Computed values

Formula & Case & Functional & Remark & Mean O-site energy relative to the most stable form identified, over all O sites, +1 charge state [eV] & Energy standard deviation across all O sites, charge +1 [eV] \\
\hline
H interstitial in amorphous In-Ge-O (In:Ge = 5:1) & 155-atom sample no. 6 & r²SCAN & a learned potential made the glass; not checked against measurements & 0.81 & 0.39 \\
H interstitial in amorphous In-Si-O (In:Si = 5:1) & 155-atom sample no. 2 & r²SCAN & a learned potential made the glass; not checked against measurements & 0.99 & 0.45 \\